MnIr₃ (R3̄m)
functional: r²SCAN
max. atomic moment: 3.44 μ_B
magnetisation μ0M: 0.00 T
absolute DOS spin polarization at EF: 0.00 %
FM stabilisation energy against the most favourable competing order: -261 meV per magnetic atom

chromium monoselenide (I4/mmm)
functional: r²SCAN
max. atomic moment: 3.13 μ_B
magnetisation μ0M: 0.00 T
FM stabilisation energy against the most favourable competing order: -484 meV per magnetic atom
experimental value: CrSe (phase not stated): ordered moment = 2.9 μB (for Cr, in the basal plane, only the component perpendicular to c; non-collinear umbrella structure, total moment is larger, neutron diffraction)

ZrTiVO6 (Pna21)
functional: r²SCAN+U
remark: the magnetic order is undecided
max. atomic moment: 0.75 μ_B
magnetisation μ0M: 0.12 T
FM stabilisation energy against the most favourable competing order: 0.0 meV per magnetic atom

PdInF5 (C2221)
functional: r²SCAN
max. atomic moment: 1.39 μ_B
magnetisation μ0M: 0.00 T
FM stabilisation energy against the most favourable competing order: -43 meV per magnetic atom

MnAlO₃(OH) (Pm)
functional: r²SCAN
max. atomic moment: 2.45 μ_B
magnetisation μ0M: 0.00 T
FM stabilisation energy against the most favourable competing order: -12 meV per magnetic atom

Ni₂ZrO₄ (P4̄m2)
functional: r²SCAN+U
max. atomic moment: 1.65 μ_B
magnetisation μ0M: 0.00 T
FM stabilisation energy against the most favourable competing order: -109 meV per magnetic atom

Sc₆Ge (C2/m)
functional: r²SCAN
max. atomic moment: 0.39 μ_B
magnetisation μ0M: 0.00 T
absolute DOS spin polarization at EF: 0.00 %
FM stabilisation energy against the most favourable competing order: -21 meV per magnetic atom

FePtInO₅ (P1̄)
functional: r²SCAN+U
max. atomic moment: 3.75 μ_B
magnetisation μ0M: 0.00 T
FM stabilisation energy against the most favourable competing order: -15 meV per magnetic atom